DFT results

formula, symmetry, method, result
WPt3, "P4/mmm, tetragonal", PBEsol+SOC, mean density of states in a window of roughly ±0.2 eV centred on EF 0.780 states/eV per atom
Li7Pt2, P-31m, DFT (PBEsol), mean density of states in a window of roughly ±0.2 eV centred on EF 0.487 states/eV per atom; Voigt–Reuss–Hill shear modulus 7.65 GPa; polycrystalline Young's modulus (Hill) 21.53 GPa; c11 61.60 GPa; c12 44.96 GPa; c13 15.05 GPa